Computed values

| Formula | Symmetry | System | Functional | Result |
|---|---|---|---|---|
| Ti3W4C7 | P3m1 | dilute Cu solute | r²SCAN | solution energy of Cu 3.40 eV; copper solution energy E_sol at saturation 3.40 eV; Cu impurity relaxation volume Ω_rel -0.8 Å³; solution enthalpy difference (at saturation minus from the element) 0.00 eV |
| (10-17) CaUSb2 surface | R-3m, no. 166 | - | r²SCAN | surface energy σ 0.71 J m-2 |
| Co3SnBi | Pnma, no. 62 | - | r2SCAN+rVV10 | cell volume per atom 15.9 Å^3/atom |
| La2Y5Hf6N15 | Cm, no. 8 | - | r²SCAN | calculated direct band gap 0.43 eV |